Calculated properties

crystal & symmetry & case & method & remark & result & observed \\
\hline
Ba$_{2}$MgO$_{3}$ & #71 & - & PBEsol+D3(BJ) & - & lowest optical phonon at the zone centre (negative if imaginary) -201.0 cm⁻¹ & - \\
NbV2C2 & R-3m & - & HSE06 & - & volume 10.9 Å³/atom & - \\
CdMg$_{3}$S$_{4}$ & #25 & - & PBEsol+D3(BJ) & - & static permittivity 7.1 & - \\
HfSiCSn & #156 & in the unit cell of GeSiCSn & r2SCAN & without LO-TO splitting & top optical phonon 637 cm-1 & - \\
AlZn$_{3}$ & #221 & in the unit cell of AlPd$_{3}$ & vdW-DF-cx & - & lowest optical phonon at the zone centre (negative if imaginary) 112.5 cm⁻¹ & - \\
L12 CrPt$_{3}$ & - & - & r2SCAN & without LO-TO splitting & top optical phonon 211 cm-1 & - \\
BaMgPd$_{2}$Zn$_{2}$ & #164 & - & GAM & - & lowest optical phonon at the zone centre (negative if imaginary) 42.10 cm⁻¹ & - \\
C54 titanium digermanide & - & - & GAM & - & calculated band gap 0.00 eV & band gap 0 eV (metallic, no gap) \\
NiAs-type MgTe & P63/mmc & - & PBEsol & - & energy of formation -0.84 eV/atom & MgTe (phase not stated): formation enthalpy -209.3 kJ/mol (298.15 K) \\
Cs$_{2}$BaCaZnSe$_{4}$ & #8 & +1% (010) biaxial strain & HSE06 & - & calculated band gap 2.56 eV & - \\
MgCd3Se4 & P-43m & - & LDA & - & energy of formation -0.71 eV/atom & - \\
Sr2Bi2O7 & Imma & -1% biaxial strain in the (010) plane & r2SCAN+D4 & - & energy relative to the unstrained cell 1.903 meV/atom; mean in-plane stress, positive in tension -2.043 GPa & - \\
HfZrZnIn & #139 & at 10 gigapascals & rMS-RPBEl & - & volume 18.2 Å³/atom & - \\
Y$_{2}$In$_{2}$BN$_{5}$ & #166 & - & HSE06 & doubtful: two programs disagree under PBEsol & energy of formation -0.14 eV/atom & - \\
B$_{5}$Bi$_{2}$As$_{2}$Sb & #160 & - & r2SCAN & without LO-TO splitting & top optical phonon 666 cm-1 & - \\
GeSi$_{2}$ & #156 & uniaxial ε_[0001] = +2.4%, ε$_{⊥}$ = 0 & GFN1-xTB (tight binding) & - & energy relative to the unstrained cell 5.806 meV/atom; uniaxial stress, positive in tension 3.320 GPa & - \\